DFT results

When TbPt2Al (Pnma) is calculated with PBE, the density is 12.86 g/cm³ and the states at Fermi level is 0.50 per eV per atom.
We ran PBE on wolframite-type scandium orthoniobate and found that its density is 4.70 g/cm³, its energy above competing phases is -38 meV/atom and its cohesive energy is 7.01 eV/atom.
We ran PBE on NiAs-type palladium monotelluride and found that its density is 8.80 g/cm³, its energy above competing phases is -17 meV/atom, its cohesive energy is 3.41 eV/atom and its states at Fermi level is 0.54 per eV per atom. In experiments on it, the density is 9.18 g/cm³ (kotulskite, nickeline type) and the cohesive energy is 626 kJ/mol, or 3.24 eV per atom (heats of formation).
We ran LDA on LiZn₂AlTe₄ (I4̄2m) and found that its density is 5.10 g/cm³.
When LuBiO₂Se (Cmcm) is calculated with r2SCAN+rVV10, the density is 9.51 g/cm³, the energy above competing phases is 144 meV/atom and the cohesive energy is 5.31 eV/atom.
When MgV₄O₅ (I4/m) is calculated with r2SCAN+U, the density is 5.15 g/cm³ and the energy above competing phases is 10 meV/atom.
We ran r2SCAN on Zn₃MnS₄ (I4̄2m) and found that its density is 3.91 g/cm³, its energy above competing phases is 15 meV/atom and its cohesive energy is 3.43 eV/atom.
When Ba₂LaNiO₅ (Ima2) is calculated with r2SCAN, the density is 6.33 g/cm³, the energy above competing phases is 25 meV/atom and the cohesive energy is 5.60 eV/atom.
We ran r2SCAN on Ba₂Mn₃As₂O₂ (I4/mmm) and found that its density is 5.83 g/cm³, its energy above competing phases is -10 meV/atom, its cohesive energy is 4.44 eV/atom and its states at Fermi level is 0.21 per eV per atom.
We ran PBE on SrAu₃ (P6₃/mmc) and found that its density is 11.88 g/cm³, its energy above competing phases is 99 meV/atom, its cohesive energy is 3.19 eV/atom and its states at Fermi level is 0.34 per eV per atom.
When Co₃MnO₄ (Pmn2₁) is calculated with r2SCAN+U, the density is 5.01 g/cm³ and the energy above competing phases is 6 meV/atom.
When NaTcO(PO4) (Pna21) is calculated with r2SCAN, the density is 3.59 g/cm³, the energy above competing phases is 18 meV/atom and the cohesive energy is 5.24 eV/atom.
We ran r2SCAN+rVV10 on LiVN₂ (I4̄2d) and found that its density is 3.21 g/cm³, its energy above competing phases is 41 meV/atom and its cohesive energy is 5.06 eV/atom.
We ran r2SCAN on Sc₅PtP (P3m1) and found that its density is 4.63 g/cm³, its energy above competing phases is 254 meV/atom, its cohesive energy is 4.88 eV/atom and its states at Fermi level is 0.95 per eV per atom.
When zinc-blende gallium monophosphide (F4̄3m) is calculated with PBE, the density is 4.01 g/cm³, the energy above competing phases is -369 meV/atom and the cohesive energy is 3.48 eV/atom. When it is measured, the density is 4.14 g/cm³ (zincblende, 300 K) and the cohesive energy is 3.65 eV per atom (zincblende).
We ran r2SCAN+rVV10 on YBiTe3 (R-3m) and found that its density is 6.46 g/cm³, its energy above competing phases is 43 meV/atom and its cohesive energy is 3.82 eV/atom. Measurements on YBiTe3 (Bi2Te2S type, R-3m) find a density of 6.7 g/cm³ (X-ray density).